Simulation summary

| Crystal | Symmetry | System | Functional | Calculated VBM–CBM gap [eV] | lab value |
|---|---|---|---|---|---|
| Cs2BaZnCdS4 | Cm | - | mBJ | 3.50 | - |
| Hf3RuPd2 | - | (110) film, about 9 Å thick, with Pt for the outermost Pd | DFT (PBEsol) | 0.00 | - |
| Mg2Sc6O | Fm-3m | (111) surface, 15.6 Å film | HSE06 hybrid DFT | 0.00 | - |
| SrS3 | - | thin (100)-oriented layer, around 13 angstroms thick, outermost sulfur swapped out for tellurium | HSE06 hybrid DFT | 1.99 | - |
| Ta | P63/mmc | (0001) surface, thickness t = 5.0 Å | MS0 | 0.00 | bulk Ta (phase not stated): band gap = 0 eV (a metal, no gap) |
| ZrPt2Se5Te | Cm | - | HSEsol | 0.95 | - |
| BaTeSe | Imm2 | - | DFT (PBEsol) | 0.00 | - |
| AuCu3In | Imma | (0 0 1) surface, thickness t = 12.7 Å | HSE06 hybrid DFT | 0.00 | - |